Computed values

barium manganate(V) [R3̄m] by r2SCAN linear response -> paramagnetic Curie temperature θp from linear-response theory -15 K